Computed values

DFT (PBEsol) gives an N vacancy in a stack of amorphous HfO2 and amorphous SiO2 between TiN(001) electrodes with 1.7 more O per nm² (in the electrode's outer plane at interface 1 (with the amorphous HfO2), at a site bonded to 5 Ti, 8.6×10¹³ per cm²) (remark: one site in one model; not checked against measurements) a formation energy at the electrode's Fermi level (against N2 molecules) of 2.67 eV.
DFT (PBEsol) gives N on O's site in a stack of orthorhombic Hf0.5Zr0.5O2 between TiN(111) electrodes (1.4 Å from the electrode's outer plane at interface 2, at a site bonded to 2 Hf + 3 Ti, 6.3×10¹³ per cm²) (remark: one site in one model; not checked against measurements) a formation energy at the electrode's Fermi level (against N2 molecules and O2 molecules) of 1.86 eV.
HSE06 hybrid DFT predicts that F_i in a supercell of m-ZrO$_{2}$(010) between TiN(001) electrode slabs (1.9 Å from the electrode's outer plane at interface 1, 9.2×10¹³ per cm²) (remark: one site in one model; the defect moves or rebonds away from this site; not checked against measurements) has a formation energy at the electrode's Fermi level (against F2 molecules) of -4.92 eV.
HSE06 hybrid DFT predicts that a vacancy on an O site in a stack of m-HfO$_{2}$(010) with TiN(001) electrodes on both sides (4.4 Å from the electrode's outer plane at interface 2, in the monoclinic HfO2, at a site bonded to 4 Hf, 9.4×10¹³ per cm²) (remark: one site in one model; not checked against measurements) has a formation energy at the electrode's Fermi level (against O2 molecules) of 6.01 eV, a scavenging energy to move this site's O into the electrode (negative if favourable) (on an inner site of the electrode's N, which is pushed towards the interface or into it) of 6.37 eV, a scavenging energy to move this site's O into the electrode (negative if favourable) (in a vacancy of N that the electrode already has) of 2.00 eV and an energy to move this site's O to the nearer interface (negative if favourable) of 0.21 eV.